DFT results

| Compound | Space group | Theory | Result |
|---|---|---|---|
| MgSO3 | #62 | DFT (r2SCAN) | c-axis hole effective mass 2.7 m_0; m_h* (∥ b) 20 m_0 |
| HfRu3Ga2 | #164 | DFT (r2SCAN) | Hf 5d projected DOS at the Fermi level (states/eV per Hf atom) 0.15; Ru 4d projected DOS at the Fermi level (states/eV per Ru atom) 0.94; Ga 4s projected DOS at the Fermi level (states/eV per Ga atom) 0.030; Ga 4p projected DOS at the Fermi level (states/eV per Ga atom) 0.15 |
| Ta5Mo2 | #12 | DFT (r2SCAN) | ε_2^inter(3 eV) 20; ε_2^inter(5 eV) 17 |
| Li2Sc2Au2InAl | P-4m2 | DFT (r2SCAN) | formation enthalpy -0.7 eV atom⁻¹ |
| Ca2MnN3 | P-1 | DFT (r2SCAN) | formation enthalpy -1.0 eV atom⁻¹ |
| La2RhIr4Ge3 | P-4m2 | DFT (r2SCAN) | atomic volume 19 A^3/atom |
| La4Os6O19 | #197 | DFT (r2SCAN) | modulus of rigidity (G) 65.9 GPa; modulus of elasticity in tension 171 GPa; Poisson ratio (ν) 0.30; crystal density 8.97 g cm⁻³; bulk modulus B 144 GPa; universal elastic anisotropy (A_U) 1.3 |
| dolomite-type SrSn(BO3)2 | #148 | r²SCAN+SOC | spin splitting ΔE_VB 0.00 meV; k-linear spin-splitting coefficient of the valence band 0.00 eV Å; CB spin splitting 0.00 meV; conduction-band spin-splitting constant α 0.00 eV Å |